Formula & Case & Functional & Remark & net Mo gain per ALD cycle at a substrate temperature of 200 °C [atoms/nm²] & net Mo gain per ALD cycle at a substrate temperature of 300 °C [atoms/nm²] & net Mo gain per ALD cycle at a substrate temperature of 400 °C [atoms/nm²] \\
\hline
thermal ALD of Mo on Mo(110) using MoO2Cl2 and SiH4 & doses: 10 Pa for 2 s then 100 Pa for 10 s, with 5 s purges & a mean-field microkinetic model on r2SCAN+rVV10//rev-vdW-DF2 (worse than guessing on published processes) & this model missed its lab check; saturation is unsure, as dense layers rebuild the surface; no growth of Mo, with solid Si favoured; that may be false, as this functional puts deposition too far uphill & 0.00 & 0.00 & 0.00 \\